InBSb2 (P3m1), (11-20) facet, 4.0 Å thick; MACE-MPA-0 (machine-learned potential); surface energy 0.24 J/m²
Ta4Ga2N (Pbam), (100) facet, 7.2 Å thick; HSE12s (remark: doubtful: it includes the strain energy of another functional's geometry); surface energy 2.63 J/m²
cubic Rb3Bi, (110) facet, 12.6 Å thick; r2SCAN; surface energy 0.22 J/m²
Ti2CO (I41/amd), (110) facet, 9.0 Å thick; SCAN+rVV10 (remark: doubtful: it includes the strain energy of another functional's geometry); surface energy 3.05 J/m²
GeSiC (Cm), (010) facet, 5.0 Å thick; SevenNet-l3i5 (machine-learned potential); surface energy 0.81 J/m²
post-perovskite calcium iridate, (110) facet, 6.0 Å thick; HSE06 (remark: doubtful: it includes the strain energy of another functional's geometry); surface energy 1.39 J/m²
Cu2O (Pn-3m), (311) surface, 6.4 Å film; r2SCAN; surface energy 0.96 J/m²
B3N2As (I-4m2), (100) facet, 8.5 Å thick; PET-MAD-S 1.6+D3(BJ) (machine-learned potential); surface energy 0.61 J/m²
TiPd2In (P63/mmc), (10-10) facet, 11.4 Å thick; LDA (remark: doubtful: it includes the strain energy of another functional's geometry); surface energy 2.10 J/m²
cesium manganese bromide (P63/mmc), (10-10) facet, 19.6 Å thick; HSE06 (remark: not the ground state); surface energy 0.08 J/m²
BaCa (P4/nmm), (100) facet, 7.0 Å thick; HSE12s (remark: doubtful: it includes the strain energy of another functional's geometry); surface energy 0.38 J/m²
Ni3AuZn2 (P4/mmm), (110) facet, 7.9 Å thick; SevenNet-0 (machine-learned potential); surface energy 1.39 J/m²
B5P2AsSb2 (Imm2), (010) facet, 5.1 Å thick; r2SCAN (remark: doubtful: the cells may differ in a second way, such as a distortion that only some of them made, so their differences needn't come from the stated change); surface energy 1.46 J/m²
AgInTiS3 (Cmcm), (010) facet, 22.7 Å thick; PBEsol (remark: doubtful: the k-mesh, or the interpolation on it, may be too coarse); surface energy 0.49 J/m²
GeSi3C (R-3m), (11-20) facet, 7.2 Å thick; HISS (remark: doubtful: it includes the strain energy of another functional's geometry); surface energy 1.36 J/m²
La2AuGe (P4/mmm), (110) facet, 5.1 Å thick; PBEsol; surface energy 0.81 J/m²
Pd2ZnIn (Fm-3m), (110) facet, 11.1 Å thick; LDA; surface energy 1.25 J/m²
Rh6Zn5B (Immm), (001) surface, 18.4 Å film; r2SCAN; surface energy 1.73 J/m²
CaCuAs (P-62m), (10-10) facet, 11.7 Å thick; MACE-MPA-0 (machine-learned potential); surface energy 0.83 J/m²
anatase-type ZrO2 (I41/amd), (110) surface, 5.7 Å film; PBEsol; surface energy 1.45 J/m²; vs experiment: ZrO2 (amorphous): mean surface energy 0.7 J/m² (surface enthalpy, derived from experimental data)
CaMg2P2O8 (P-3), (10-11) facet, 3.8 Å thick; r2SCAN; surface energy 0.57 J/m²
VNiSi (Pnma), (010) surface, 3.5 Å film; HSE06 (remark: doubtful: it includes the strain energy of another functional's geometry); surface energy 2.25 J/m²
CdAl4As4Se (R3m), (11-20) surface, 8.1 Å film; LDA (remark: doubtful: it includes the strain energy of another functional's geometry); surface energy 0.76 J/m²
Sc4GeS3 (I4/mmm), (100) facet, 7.8 Å thick; SevenNet-0 (machine-learned potential); surface energy 0.52 J/m²